Calculated properties

With r2SCAN+D3(BJ), we obtain for SbAsP6 (space group Pm, #6) (remark: doubtful: it includes the strain energy of another functional's geometry) an energy of mixing from AsP3 and SbP3 in the R3m structure of 5.020 meV/atom.